Task: estimate the TASK result for C_i near the SiO2/4H-SiC interface, polar (0001) and (000-1) faces (3.3 Å into the amorphous SiO2 from interface 1, the Si face, (0001), of 4H-SiC against SiO2, bonded to 1 O + 1 Si at charge +2, bonded to 1 O + 2 Si at charge -2) (remark: one site in one model; shallow levels aren't counted; includes a wider rearrangement of the stack).
Answer: stable charge with the Fermi level at the VBM of 4H-SiC 1 e and stable charge with the Fermi level at the CBM of 4H-SiC -1 e

Task: estimate the hybrid DFT (HSE06) result for P42/nmc-phase Hf0.5Zr0.5O2 whose cation sites are 18.8% Y and whose O sites are 4.69% vacant, the vacancies compensating the dopant (stress-free, Hf13Zr13Y6O61 SQS supercell, one configuration) (remark: not checked against measurements; the tetragonal cell is distorted, and is tetragonal only on average; nearer to cubic than to tetragonal).
Answer: theoretical band gap (counting any defect levels) 5.64 eV

Task: estimate the transition-state theory on optB88-vdW//r2SCAN+rVV10 result for butanethiol adsorbed on pristine Ta(110) (1.23 nm² supercell, gas pressure 10 Pa) (remark: not checked against measurements).
Answer: log10 of the equilibrium fractional coverage by the intact molecule, ignoring reactions (250 °C) 0.0

Task: estimate the RPBE//rev-vdW-DF2 result for the reaction Ti(CH3CH(CH3)O)3* → Ti(CH3CH(CH3)O)2* + CH3CH(CH3)O* on Si-terminated C54-TiSi2(111) (remark: this method puts whole depositions too far uphill).
Answer: reaction energy (each species adsorbed separately) 0.65 eV

Task: estimate the transition-state theory on rev-vdW-DF2//r2SCAN+rVV10 result for the reaction SiH3Cl(g) → SiH2Cl* + H* (dissociative adsorption) at the two atoms of the upper terrace's last dimer (bare Si and bare Si) on clean vicinal Si(001)-2×1 with rebonded SB steps (in-plane supercell area 4.73 nm²) (remark: r2SCAN+rVV10 missed its lab check on barriers; the steps were kept buckled, though a level form with spins is lower in some methods).
Answer: log10 of the rate of crossing the barrier in s⁻¹ (from the gas at 1 Torr, per free site, 400 °C) 2.5, log10 of the rate of crossing the barrier in s⁻¹ (from the gas at 1 Torr, per free site, 600 °C) 2.4, log10 of the rate of crossing the barrier in s⁻¹ (from the gas at 1 Torr, per free site, 800 °C) 2.3, log10 of the rate of crossing the barrier in s⁻¹ (from the gas at 1 Torr, per free site, 1000 °C) 2.3, log10 of the rate constant of crossing the barrier in s⁻¹ (from the adsorbed state, 400 °C) 9.9 and log10 of the rate constant of crossing the barrier in s⁻¹ (from the adsorbed state, 600 °C) 10.2

Task: estimate the rev-vdW-DF2 result for Si2Cl6 adsorbed on Co/Si-terminated CoSi(100) (remark: some starts fell apart, so it may be short-lived).
Answer: zero-point energy change on adsorption -0.01 eV, net Bader charge on the adsorbate -0.63 e, work function change on adsorption (one adsorbate per 1.17 nm²) 0.50 eV and highest harmonic wavenumber of the adsorbate 555 cm-1

Q: What does RPBE//rev-vdW-DF2 give for acac_ad + NH3_ad → Hacac_ad + NH2_ad on the (10-11) surface of Ru (Hacac: acetylacetone (enol), acac: acetylacetonate)?
A: The activation barrier from the separately adsorbed reactants is 1.11 eV.

Task: estimate the ωB97X-D3(BJ) result for gaseous Si(vinyl)F⁻ (doublet, anion of: fluoro(vinyl)silicon).
Answer: Hirshfeld charge on the Si atom -0.25 e, Hirshfeld charge on the vinyl ligand -0.46 e, Hirshfeld charge on the F atom -0.29 e, Hirshfeld spin population on the Si atom 0.63, Hirshfeld spin population on the vinyl ligand 0.33 and Hirshfeld spin population on the F atom 0.04

Task: estimate the r2SCAN+rVV10 result for Se vacancy in freestanding monolayer GaSe (remark: not checked against measurements).
Answer: formation energy when neutral (from solid Se) 2.93 eV, formation energy when neutral (Ga-rich) 1.67 eV and formation energy when neutral (Se-rich) 2.93 eV

Q: What does ωB97M-V//PBE0-D3(BJ) give for the gas-phase reaction Ga(OEt)3 → Ga(OEt)2 + OEt (remark: not checked against measurements)?
A: The bond dissociation enthalpy at 298 K is 361.4 kJ/mol, the Gibbs energy of reaction at 298 K and 1 bar is 301 kJ/mol, the Gibbs energy of reaction at 500 K and 1 bar is 257 kJ/mol and the Gibbs energy of reaction at 700 K and 1 bar is 214 kJ/mol.

Task: estimate the ωB97M-V/SMD//B3LYP-D4 with no outer waters result for [Sb(C6H4O2)(OH)(H2O)] in water (seesaw, singlet, ligand bound by 2 phenolic O; ligand, in any protonation state: catecholate).
Answer: lowest Wiberg bond order from Sb to the ligand's phenolic O 0.57, highest Wiberg bond order from Sb to the ligand's phenolic O 0.61, Wiberg bond order from Sb to hydroxide 0.70 and Wiberg bond order from Sb to water 0.18

Task: estimate the transition-state theory on HSE06-D3(BJ)//r2SCAN+rVV10 result for the reaction N-SiH2Cl* + NH2 → N-SiHCl* + NH3 (hydrogen abstraction by a radical; following N-H* + SiH2Cl2 → N-SiH2Cl* + HCl; the grafted Si is bonded to one NH of the surface) on β-Si3N4(0001) with 6.0 NH2 and 6.0 NH per nm² (1.50 nm² cell) (remark: not checked against measurements).
Answer: log10 of the rate constant of crossing the barrier in s⁻¹ (from the adsorbed state, 300 °C) 11.2

Q: What does DFT (LDA) give for monoclinic (P21/c) Hf0.5Zr0.5O2 with Gd on 12.5% of the cation sites, Ce on 6.25% of the cation sites and compensating vacancies on 3.12% of the O sites (stress-free, one quasi-random Hf13Zr13Gd4Ce2O62 cell) (remark: not checked against measurements)?
A: The shortest edge of the pseudocubic cell is 5.153 Å, the middle edge of the pseudocubic cell is 5.195 Å and the longest edge of the pseudocubic cell is 5.298 Å.

Task: estimate the PBE0-D3(BJ) result for gaseous BF3.
Answer: B-F distance 1.31 Å

Q: What does LAK on r2SCAN geometries give for a Zn atom (bonded to 4 O; 3.89 Å from the defect) at an O vacancy holding two H (charge 0; as two H on metals; the missing O was bonded to 2 Ga and 1 Zn; nearest metals Ga at 1.7 Å, Zn at 1.9 Å, Ga at 2.9 Å, Zn at 3.4 Å and Zn at 3.6 Å) in a-GaZnO (Ga:Zn = 1:5) (remark: such values missed their lab check; a learned potential made the glass; includes a lasting rearrangement of the glass)?
A: The quadrupole coupling C_Q of ⁶⁷Zn is -22.0 MHz.

Q: What does ωB97M-V//ωB97X-D3(BJ) give for the gas-phase dissociation CMe4⁺ → tBu⁺ + CH3 (parent molecule: neopentane) (remark: not checked against measurements)?
A: The dissociation energy at 0 K is 0.35 eV.